Simulation summary

r2SCAN+rVV10 run on Al0.75Sc0.25N with 12.5% cation-site In doping in the layered-hexagonal (h-BN-type) phase, layers held planar, no applied stress, one SQS realization with cell contents Al30Sc12In6N48 finished: volume per cation = 22.42 Å3, c-to-a ratio = 1.263
r2SCAN+rVV10 run on polar orthorhombic (Pca21) ZrO2 with Zn on 3.12% of the cation sites and W on 3.12% of the cation sites, stress-free, one quasi-random Zr30ZnWO64 cell finished: volume per cation = 33.77 Å3, average polar anion displacement relative to the fluorite structure = 0.280 Å
r2SCAN+rVV10 run on polar Pca2₁ HfO2 containing Mg on 3.12% of cation sites together with compensating O-site vacancies on 1.56% of O sites, (001) film, 0% epitaxial strain, one Hf31MgO63 SQS supercell finished: volume per cation = 33.10 Å3, average polar anion displacement relative to the fluorite structure = 0.274 Å, average biaxial film stress σf (compressive negative) = 0.0 GPa
r2SCAN+rVV10 run on wurtzite AlN alloyed with Mg and W at 12.5% and 4.17% of the cation sites, respectively, no applied stress, one SQS realization with cell contents Al40Mg6W2N48 finished: volume per cation = 21.55 Å3, c-to-a ratio = 1.582, average internal cell parameter u, in units of c = 0.3851
r2SCAN+rVV10 run on wurtzite GaN alloyed with Ca and Hf at 4.17% and 4.17% of the cation sites, respectively, zero stress, single Ga44Ca2Hf2N48 SQS, lowest-energy unconstrained switching path found, 48 f.u. reversed finished: V‡ per cation site = 23.88 Å3, (c/a)_TS = 1.632, theoretical band gap Eg (at the transition state) = 1.96 eV
r2SCAN+rVV10 run on polar orthorhombic (Pca21) Hf0.5Zr0.5O2 with Sc on 6.25% of the cation sites and compensating vacancies on 1.56% of the O sites, (001) film at -1% biaxial strain, one quasi-random Hf15Zr15Sc2O63 cell, lowest unconstrained path found for polarization reversal in 32 formula units finished: V‡ per cation site = 33.15 Å3, theoretical band gap Eg (at the transition state) = 4.10 eV
r2SCAN+rVV10 run on antipolar Pbca-ZrO2 with 3.12% of the host cations replaced by carbon, no applied stress, one SQS realization with cell contents Zr31CO64 finished: volume per cation = 33.72 Å3
r2SCAN+rVV10 run on tetragonal (P42/nmc) ZrO2 with Al on 18.8% of the cation sites and compensating vacancies on 4.69% of the O sites, stress-free, one quasi-random Zr26Al6O61 cell (remark: the tetragonal cell is distorted, and is tetragonal only on average) finished: volume per cation = 32.78 Å3
r2SCAN+rVV10 run on wz-AlN with a cation-site In concentration of 8.33%, (0001) layer under equibiaxial strain of +2%, one Al44In4N48 special quasi-random cell, domain-wall-free polarity inversion through the h-BN-like layered structure finished: V‡ per cation site = 19.56 Å3, (c/a)_TS = 1.377, theoretical band gap Eg (at the transition state) = 3.39 eV
r2SCAN+rVV10 run on polar Pca2₁ Hf0.5Zr0.5O2 containing La on 6.25% of cation sites together with compensating O-site vacancies on 1.56% of O sites, (111) epitaxial film, biaxial strain of +2%, alloy modelled by one Hf15Zr15La2O63 SQS, spatially uniform switching by oxygen transit through the metal planes, via Pbcm finished: V‡ per cation site = 34.40 Å3, theoretical band gap Eg (at the transition state) = 4.07 eV
r2SCAN+rVV10 run on polar orthorhombic (Pca21) ZrO2 with Ce on 12.5% of the cation sites, stress-free, one quasi-random Zr28Ce4O64 cell, uniform polarization reversal through the tetragonal structure finished: V‡ per cation site = 34.83 Å3, theoretical band gap Eg (at the transition state) = 2.47 eV
r2SCAN+rVV10 run on tetragonal (P42/nmc) ZrO2 with Si on 12.5% of the cation sites, the dopants occupying adjacent cation planes in turn, normal to the c axis of the polar phase, Zr28Si4O64 periodic cell, no epitaxial constraint, relaxed lattice finished: volume per cation = 33.01 Å3
r2SCAN+rVV10 run on wurtzite Al0.75Sc0.25N with Lu on 12.5% of the cation sites, stress-free, one quasi-random Al30Sc12Lu6N48 cell, uniform polarization reversal through the layered hexagonal structure finished: V‡ per cation site = 22.75 Å3, (c/a)_TS = 1.276, theoretical band gap Eg (at the transition state) = 1.97 eV
r2SCAN+rVV10 run on polar orthorhombic (Pca21) Hf0.5Zr0.5O2 with Al on 6.25% of the cation sites and compensating vacancies on 1.56% of the O sites, stress-free, one quasi-random Hf15Zr15Al2O63 cell, lowest unconstrained path found for polarization reversal in 32 formula units finished: V‡ per cation site = 33.36 Å3, theoretical band gap Eg (at the transition state) = 4.06 eV
r2SCAN+rVV10 run on w-Al0.75Sc0.25N with 6.25% O on the anion sublattice and 2.08% compensating vacancies on the cation sublattice, zero stress, single Al35Sc12N45O3 SQS, lowest-energy unconstrained switching path found, 48 f.u. reversed finished: V‡ per cation site = 22.70 Å3, (c/a)_TS = 1.543, theoretical band gap Eg (at the transition state) = 3.52 eV
r2SCAN+rVV10 run on charge-compensated Sr-doped tetragonal ZrO2 (P42/nmc) with Sr on 6.25% of cation sites and vacancies on 3.12% of O sites, -2% biaxial strain relative to the polar phase's (111) plane, lowest-energy orientation for this phase, one Zr30Sr2O62 SQS cell (remark: the tetragonal cell is distorted, and is tetragonal only on average) finished: volume per cation = 33.80 Å3, average biaxial film stress σf (compressive negative) = -2.8 GPa